Calculated properties

indium vacancy (V_In) close to the interface between amorphous HfO₂ and amorphous In₂O₃, 3.0 Å into the amorphous In2O3 from interface 1 | TASK (remark: one site in one model; shallow levels aren't counted; includes a wider rearrangement of the stack; a broken-symmetry spin state) | equilibrium trap charge state with EF at Ev of a-In₂O₃: 2 e | most stable charge state when EF lies at the CBM of a-In₂O₃: -3 e